Simulation summary

Calculations on a neutral vacant Y site (next to 3 As and 3 Te) in As3 Sb1 Te4 Y8 (R-3m) (32-atom cell, from the pure elements) with PET-OMAD-S (machine-learned potential) yield an E_form of 2.7 eV.
With HSE06, we obtain for a neutral In-on-P antisite (site 5 of 5) in In2Al3P5 (Cm) (30-atom cell, from the pure elements) (remark: doubtful: it includes the strain energy of another functional's geometry) an E_form of 4.3 eV.
Calculations on a neutral vacant As site in wurtzite AlAs (P63mc) (48-atom cell) with HSE06 yield a computed largest energy gap near the Fermi level of 1.205 eV, a computed highest occupied to lowest unoccupied eigenvalue gap of 0.603 eV, a net spin magnetization integrated over the cell of 1 μB and a largest single-site spin moment (m_max) of 0.128 μB. Measurements on undoped AlAs (F-43m) find a band gap of 2.16 eV (298 K).
Calculations on the Ru-Co-Ir compound Ru4Co5Ir3 (C2) with PBEsol yield a computed band gap E_g of 0.0 eV.
Calculations on the (0 0 1) surface of AlNbO4 (aluminum niobium oxide) (P2/c) (7.3 Å film) with LDA yield an electron affinity (EA) of 4.2 eV.
Calculations on a neutral vacant Ba site (site 1 of 2) in Ba3Fe2SnO9 (barium iron tin oxide) (P4/mmm) (30-atom cell) with HSE06 yield a density of electronic states g(E) within roughly 0.4 eV on either side of the Fermi level of 0.113 states/eV per atom and a largest single-site spin moment (m_max) of 3.415 μB.
With r2SCAN, we obtain for a neutral vacant Se site (site 1 of 8) in TaNbW2Se8 (tantalum niobium tungsten selenide) (P3m1) (36-atom cell, from the pure elements) (remark: doubtful: it includes the strain energy of another functional's geometry) an E_form of 2.4 eV.
Calculations on a (110) film of Y-Au-Zn compound Y3Au2Zn (about 13 Å thick) with HSE06 yield an E_vac − E_F of 3.4 eV.
Calculations on the (1 1 0) surface of Zr-Ti-Ag compound ZrTiAg (P4/nmm) (9.8 Å film) with r2SCAN yield a mean nearest-neighbor separation of 2.833 angstrom, a film thickness (nucleus to nucleus) of 7.441 angstrom and a shortest interatomic distance of 2.728 angstrom.
With HSE06, we obtain for the (11-20) surface of ZrMo2SiC4 (P3m1) (3.4 Å film) a computed band gap E_g of 0.0 eV.
With HSE06, we obtain for a Rh-for-In substitution in corundum-type In2O3 (1 in 12) a computed highest occupied to lowest unoccupied eigenvalue gap of 1.796 eV.
Calculations on Cd substituting for Hg in Cu2HgSnS4 (I-42m) (1 in 4) with r2SCAN yield a lattice parameter along the a axis of 5.590 angstrom, a lattice constant c of 10.91 angstrom, a mean dopant-site bond length (CN = 4) of 2.549 angstrom and a ΔV/V (per-atom volumes) of -0.152 %.
Calculations on Ru substituting for Ir (8-fold site) in Ir2PtNiAl4 (P4mm) (1 in 8) with LDA yield a density of electronic states g(E) within roughly 0.4 eV on either side of the Fermi level of 0.306 states/eV per atom.
With r2SCAN, we obtain for the neutral Ni self-interstitial in MnNi5P (manganese nickel phosphide) (P4/mmm) (28-atom cell, from the pure elements) (remark: doubtful) an E_form of 1.0 eV.
Calculations on the Gd-Ni-Pd-In compound GdNi2Pd2In (Imm2) with PBEsol yield a volumetric mass density of 10.50 g/cc, a mean nearest-neighbor separation of 2.652 angstrom, a lattice parameter along the a axis of 4.998 angstrom, a unit cell dimension b of 5.316 angstrom, a lattice constant c of 7.171 angstrom and an average distance from Ni to its 6 nearest neighbors of 2.538 angstrom.
Calculations on the La-Au-Ag-Ga compound La2Au4AgGa3 (C222) with r2SCAN+SOC yield a density of electronic states g(E) within roughly 0.4 eV on either side of the Fermi level of 0.534 states/eV per atom.
Calculations on a Ni-for-Cu substitution (site 1 of 2) in Pt-Cu compound Pt3Cu4 (R3) (1 in 16) with PBEsol+DMFT yield a maximum dynamically screened moment of a d shell in the paramagnetic state of 0.310 μB and a largest instantaneous d-shell moment m_inst of 1.038 μB.
With vdW-DF3-opt1, we obtain for Ba4Ag2Ga (R-3m) a density of electronic states g(E) within roughly 0.4 eV on either side of the Fermi level of 0.842 states/eV per atom.
Calculations on Cd1 Mg1 S2 Se1 Zn1 (C2) with PBEsol yield an average distance from S to its 4 nearest neighbors of 2.430 angstrom and an average distance from Se to its 4 nearest neighbors of 2.554 angstrom.
Calculations on Cs2LaRuO6 (cesium lanthanum ruthenium oxide) (I4/mmm) with N12 yield a density of electronic states g(E) within roughly 0.4 eV on either side of the Fermi level of 0.582 states/eV per atom.
With r2SCAN, we obtain for ScAlTa2O8 (scandium aluminum tantalum oxide) (P2/m) a lattice parameter along the a axis of 4.635 angstrom, a unit cell dimension b of 3.061 angstrom and a lattice constant c of 9.366 angstrom.
Calculations on As3 Br1 Ca2 O12 Pb3 (P63/m) with MACE-MPA-0 (machine-learned potential) yield an elastic modulus C44 of 23.71 GPa, a maximum phonon frequency at Γ (simulation cell) of 846.7 cm⁻¹, a Poisson's ratio (Hill) of 0.303, a polycrystalline longitudinal elastic wave velocity v_l of 4.000 km s⁻¹, a transverse sound velocity v_t of the polycrystalline aggregate of 2.125 km s⁻¹ and an elastic Debye temperature θ_D of 279.0 K.
Calculations on a Sc-for-Hf substitution in Hf-Mn-Ga compound Hf2Mn3Ga (R-3m) (1 in 8) with PBEsol yield a density of electronic states g(E) within roughly 0.4 eV on either side of the Fermi level of 1.068 states/eV per atom.
With SevenNet-0 (machine-learned potential), we obtain for an Au-for-Rh substitution (next to 5 Pt and 7 Rh) in Rh-Pt compound Rh7Pt5 (C2/m) (1 in 21) a substitution energy E_sub of 0.5 eV.